LiMnF4 (P21/c) | LDA+U | maximum local spin moment: 3.708 μB
Na5HCl4 (I4/mmm), V_{Na}^{×} center (next to 2 Cl and 4 H), supercell of 30 atoms | HSE06 (remark: doubtful: differences from other cells or methods may come from unequal k-meshes, smearings or other settings) | maximum local spin moment: 0.379 μB
HfZrPtSe6 (Cm), Cr_{Pt} center, 16.7% Cr substitution | DD-r2SCANH | maximum local spin moment: 3.041 μB
Mn23C6 (Fm-3m), Al substituting for Mn (3-fold site), 1 in 23 | r2SCAN (remark: doubtful) | maximum local spin moment: 3.505 μB
CsVS2 (C2/c) | r2SCAN | maximum local spin moment: 0.000 μB
HfMoO4 (I41/amd), (110) surface, 5.3 Å film | HISS | maximum local spin moment: 1.467 μB
MgV2Cl6 (C2/m) | r2SCAN+D3(BJ) (remark: not the ground state) | maximum local spin moment: 2.621 μB
Rb2LaNb2O7Cl (P4/mmm), N_{O} center (6-fold site), 14.3% N substitution | LAK (remark: doubtful: differences from other cells or methods may come from unequal k-meshes, smearings or other settings) | maximum local spin moment: 0.621 μB
Rb2NaMnF6 (I4/mmm) | r2SCAN+rVV10 | maximum local spin moment: 3.431 μB
In2V2O7 (C2/m) | r2SCAN | maximum local spin moment: 0.836 μB
CuTa2O6 (copper(II) tantalate) (P-1), (1 0 0) surface, 7.3 Å slab | PBEsol (remark: not the ground state) | maximum local spin moment: 0.607 μB
AgMnO2 (C2/m) | TM (remark: not the ground state) | maximum local spin moment: 3.642 μB